A surface Hf atom (bonded to 6 O, and to Cl of the adsorbate; 1.4 Å below the adsorbate-free surface's top heavy atom; one of 4 alike) beside reacted WCl6 (split into Cl5W (on Hf and O) and Cl (on Hf)) on bare, unpassivated (-111) surface of the monoclinic polymorph of HfO2 (adsorbed at a surface density of 0.76 × 10¹⁴ per cm²) was studied in HSE06 ΔSCF on r²SCAN+rVV10 geometries (remark: its lab check passed, but had no case like this; its calibration, in a metal, may not carry over; other products may be lower; less sure for a transition metal in a compound), where its E_B(Hf 4f7/2) (adsorbate-free surface E_vac = 0, calibrated to one experimental line) equals 21.52 eV.